Computed values

Formula  Space group  Theory  Remark  Surface energy [J/m2]
(100) ordered Mg₀.₂₅Cd₀.₂₅Zn₀.₅O surface  #31  DFT-r2SCAN  -  1.18
(101) Al₂MgTe₄ surface  #82  DFT-r2SCAN  may be polar  0.41
(013) weberite calcium pyroantimonate surface  -  DFT-r2SCAN  may be polar  1.73
(010) Ga₃N₃OZn surface  #1  DFT-r2SCAN  -  1.43
(001) La₂NbO₁₀RbTi₂ surface  #99  DFT-r2SCAN  -  0.35
(10-10) ordered CdSe₀.₈S₀.₂ surface  #156  r2SCAN+rVV10  -  0.45
(102) CuInSe₄Sn surface  #82  r2SCAN+rVV10  may be polar  0.63
(01-12) Ag₃In₂ surface  #164  DFT-r2SCAN  -  0.83